According to r²SCAN, a Si dangling bond (backed by three Si) near the interface of HfO2 on Si(001) (0.7 Å into the Si from interface 2, the lower (001) face of Si against HfO2, total charge 0, reaction: Si-H + H2O → Si-OH + H2) (remark: one path at one site in one model; an end point may not be fully relaxed; the path dips below its end; not checked against measurements) has an EFS relative to isolated neutral passivated site + H2O(g) of -1.50 eV.
At the DD-r²SCAN level, the F_i–P_N complex in wurtzite GaN (net spin 0 μB at charge +1 and 1 μB at charge 0) (remark: one charge is never the lowest (negative U); such values missed their lab check) shows an E_abs for electron photoemission to the conduction band from q = 0 (vertical) of 3.44 eV and a vertical emission energy for radiative hole capture at charge state 0 of 0.25 eV.
According to r²SCAN, an O atom (bonded to 3 In and 1 Ga; 2.27 Å from the defect) at interstitial H (charge -1; as a hydroxyl; nearest metals In at 2.4 Å, Ga at 2.6 Å, In at 2.6 Å, In at 2.7 Å and In at 2.8 Å) in amorphous In-Ga oxide (In:Ga = 3:1) (remark: such values missed their lab check; a learned potential made the glass; it may ionize in a larger cell; metals trap two of the electrons, and in HSE06 such forms are almost never as stable as charge +1) has a ¹⁷O NMR quadrupolar coupling parameter C_Q of -3.09 MHz and an asymmetry parameter of the nuclear quadrupole interaction of 0.43.
According to r²SCAN, a Ga atom (bonded to 4 O; 3.23 Å from the defect) at an O vacancy with one H 3.8 Å away (charge -1; as H on metal; the missing O was bonded to 1 In, 1 Ga and 2 Zn; the metals nearest to the vacant site are Zn at 1.6 Å, In at 1.6 Å, Zn at 2.1 Å, Zn at 2.4 Å and Ga at 2.9 Å) in amorphous phase of In-Ga-Zn-O with 1:1:4 cation stoichiometry (remark: such values missed their lab check; a learned potential made the glass; it may ionize in a larger cell; metals trap two of the electrons, and in HSE06 such forms are almost never as stable as charge +1) has a ⁷¹Ga quadrupole coupling constant (C_Q) of -7.7 MHz and an asymmetry parameter of the nuclear quadrupole interaction of 0.53.